Computed values

Q: What does LDA give for a substitutional Fe impurity at the Pt site (FePt) in K<sub>2</sub>PtS<sub>2</sub> (C2/m, No. 12) (substitution level 1/7)?
A: The net spin magnetisation per cell is 2.001 Bohr magnetons and the largest atomic spin magnetic moment is 1.753 Bohr magnetons.